Q: What does HSE06 on r2SCAN geometries give for a Ga atom (neighbours O at 1.82, 1.83 and 1.85 Å; H at 1.58 Å; nearest metal Ga at 3.07 Å; 1.58 Å from the defect) at an O vacancy holding one H (charge +1; as H on metal; the missing O was bonded to 3 Ga; nearest metals Ga at 1.9 Å, Ga at 2.0 Å, Ga at 2.1 Å, Ga at 3.0 Å and Ga at 3.5 Å) in amorphous Ga-Zn-O with Ga:Zn = 5:1 (remark: such values missed their lab check; a learned potential made the glass)?
A: The C_Q(⁷¹Ga) is 8.8 MHz and the asymmetry parameter of the nuclear quadrupole interaction is 0.26.

Task: estimate the DFT-r2SCAN result for zirconium mononitride in Fm-3m (under uniaxial compression along [100], all other stress components relaxed).
Answer: bond distance r_Zr–N (bond stretched most by the load, compressive strain 0%) 2.293 angstrom, bond distance r_Zr–N (bond stretched most by the load, compressive strain 0.8%) 2.296 angstrom, bond distance r_Zr–N (bond stretched most by the load, compressive strain 2%) 2.302 angstrom, bond distance r_Zr–N (bond stretched most by the load, compressive strain 4%) 2.311 angstrom, bond distance r_Zr–N (bond stretched most by the load, compressive strain 6%) 2.320 angstrom and bond distance r_Zr–N (bond stretched most by the load, compressive strain 8%) 2.330 angstrom

Q: What does PBEsol on rescaled r2SCAN geometries give for Cl trapped at a vacancy of B in NbB2 in P6/mmm (Cl next to 1 B, including the vacancy's formation, Cl taken from HCl with release of H2, removed B referred to the pure element) (remark: not checked against measurements; the real crystal is probably full of vacancies, unlike this ideal one)?
A: The solution energy E_sol excluding zero-point energy is 8.93 eV and the solution energy with zero-point vibrational energy (ZPVE) evaluated at the r2SCAN level is 8.93 eV.

Q: What does TASK give for interstitial O atom in the vicinity of the a-HfO2/a-In2O3 interface (interface 1, depth 1.4 Å into a-In2O3, CN(In) = 2 and CN(O) = 1 for charge +2, CN(In) = 4 for charge -2) (remark: one site in one model; a metastable level in HSE06; the glass itself may hold the carrier; not converged with the cell's size; the same calculation in HSE06 missed its lab check)?
A: The defect level (0/-1) above EV of a-In2O3 is 1.32 eV and the defect level (-1/-2) above EV of a-In2O3 is 0.43 eV.

Q: What does DFT-r2SCAN give for O substituting for P (O_P) in cubic gallium(III) phosphide (charge +1, C3v symmetry, local vibrational mode: the 2nd highest of 2 found about its light atoms, in a phonon gap) (remark: its lab check passed, but had no case like this)?
A: The harmonic ¹⁶O → ¹⁸O isotope shift for the defect O atom is -9.5 cm⁻¹.

Q: What does r2SCAN + transition-state theory give for H_i in a-In-Al-Zn-O (In:Al:Zn = 3:1:2) (154-atom cell, configuration 3) (remark: a learned potential made the glass; the activation energy is too high, to judge by measurements on In-Ga-Zn oxides)?
A: The log₁₀(D / cm² s⁻¹) in charge state +1 at 100 °C is -19.5, the log₁₀(D / cm² s⁻¹) in charge state +1 at 200 °C is -15.6, the log₁₀(D / cm² s⁻¹) in charge state +1 at 300 °C is -13.0 and the log₁₀(D / cm² s⁻¹) in charge state +1 at 400 °C is -11.2.

Task: estimate the DFT-r2SCAN result for phosphorus at the coincidence-lattice interface between Ru(0001) and the N-terminated (000-1) face of wurtzite-structure AlN (most stable site, solute coverage 1 atom per 0.76 nm², 4:3 coincidence cell, 30° rotation, AlN strained 0.5% and 0.5%) (remark: an idealized interface, with no sites tried inside the AlN).
Answer: smallest P-Ru spacing around the P solute 2.38 angstrom, smallest P-N spacing around the P solute 3.08 angstrom, net atomic charge of the P solute (Bader) -0.14 e and atomic volume of the P solute (Voronoi) 13.2 Å3

Q: What does HSE06-D3(BJ)//r2SCAN+rVV10 give for the etch step *SbH + HF(g) → F (on 1 Ga) + *SbH-H (HF splitting its H-F bond; once the site has reacted with 1 HF) on bare GaSb(110) (1.58 nm² cell) (remark: not checked against measurements)?
A: The E_ads of the reactant (negative if bound) is -0.62 eV, the relative energy of the product (separated reactants = 0) is 0.06 eV and the ΔE of the same dissociation, separated reactants to lowest-energy product found, bonding not necessarily as in the equation is -0.32 eV.

Task: estimate the RPBE result for a single Si adatom on bare TaC(100) (remark: not checked against measurements).
Answer: adatom adsorption energy, E_ads = E(slab+atom) − E(slab) − E(atom) -4.048 eV

Task: estimate the RPBE//rev-vdW-DF2 result for the reaction WOF4* → WF4* + O* on Si-terminated tetragonal WSi2(112) precovered with 18.5 W per nm² (1.24 nm² cell) (remark: an adsorbed state may be short-lived; it may split as it lands; the barrier may be too high, as the path starts above the reactants' lowest state; the surface itself rearranges; the layer is metastable; further bonds break past the saddle).
Answer: ETS − EIS, with the adsorbed reactant as initial state 1.04 eV

Q: What does RPBE ΔSCF on r2SCAN+rVV10 geometries give for a surface O atom (bonded to 3 Mo, and to Hf of the adsorbate; 0.1 Å above the adsorbate-free surface's top heavy atom; one of 2 alike) beside reacted Hf(NEtMe)4 (split into C9H24HfN3 (on Mo and O) and C3H8N (on Mo)) on p(2×1)-O/Mo(110) (0.5 ML, threefold hollow) (0.55 nm⁻² coverage) (remark: its lab check passed, but had no case like this; other products may be lower)?
A: The O 1s core-level binding energy relative to EF (calibrated against one experimental peak) is 530.64 eV.

Q: What does DFT-r2SCAN give for P_i migration in moly disilicide in I4/mmm (the diffusing phosphorus pushes a host silicon atom off its site and takes its place along the way) (remark: not checked against measurements)?
A: The diffusion barrier along [001] without ZPE correction is 1.28 eV and the [001] migration barrier ΔE_mig including zero-point vibrational energy (ZPVE) is 1.26 eV.

Task: estimate the binary-encounter-Bethe (BEB) theory on G0W0 levels//ωB97X-D3(BJ) result for gaseous IrO2I2 (name: diiododioxoiridium) (remark: not checked against measurements).
Answer: total electron-impact ionization cross section at 70 eV 18.4 Å², total electron-impact ionization cross section at 100 eV 17.7 Å², total electron-impact ionization cross section at 200 eV 13.9 Å², total electron-impact ionization cross section at 500 eV 8.15 Å² and total electron-impact ionization cross section at 1000 eV 4.94 Å²

Q: What does ωB97M(2) with measured sublimation enthalpies give for the reaction Ru(CH2CHCHCH2)(PhEt)(g) + 4 CH3CH(CH3)OH(g) → Ru(s) + 4 CH3C(CH3)O(g) + 6 C2H4(g) (PhEt: ethylbenzene) (remark: the same calculation in ωB97M-V missed its lab check)?
A: The ΔrH(298 K) is 4.12 eV.

Q: What does RPBE on r2SCAN geometries give for Re on Zr's site in amorphous Zr41Si11N48 (mean over sites) (remark: not checked against measurements; a learned potential made the glass; some hops don't start from their lowest state; sites were chosen for an easy hop of the host's atom)?
A: The binding energy to a neighboring Zr vacancy (positive = attractive) is -0.17 eV, the barrier to jump into a neighbouring Zr vacancy is 1.68 eV and the vacancy-mechanism activation energy referenced to Zr self-diffusion, ΔEm − Eb with Eb positive for attraction is -0.32 eV.

Q: What does DD-PBE0 on HSE06 geometries give for a missing O atom next to C substituting for O (v_O–C_O) in polar orthorhombic hafnium dioxide in Pca2_1 (charge +1, spin 1/2, on the O site with 4 Hf at a mean 2.18 Å and the O site with 4 Hf at a mean 2.18 Å, about C1 symmetry, nucleus: Hf with 6 O at 1.99 to 2.84 Å and 1 C at 2.15 Å, 2.15 Å from the atom with the most spin) (remark: this charge is never the stable one; the electron may be partly the host's own; the isotropic part lacks core polarization)?
A: The ¹⁷⁷Hf isotropic hyperfine parameter a_iso is -13.9 MHz and the axial part (A∥ − A_iso)/2 of the ¹⁷⁷Hf hyperfine tensor is -0.73 MHz.